DD-RSH-CAM run on antimonselite (antimony selenide), Gd dopant on a Sb site, substitutional on Wyckoff letter c (multiplicity 4), selenium coordination number 6, mean neighbour distance 2.95 Å finished: d_NN(Gd–Se) at q = +2 = 2.90 Å, displacement of Gd from the lattice site in charge state +2 = 0.72 Å, d_NN(Gd–Se) at q = 0 = 2.91 Å, displacement of Gd from the lattice site in charge state 0 = 0.44 Å, d_NN(Gd–Se) at q = -2 = 2.87 Å, displacement of Gd from the lattice site in charge state -2 = 0.49 Å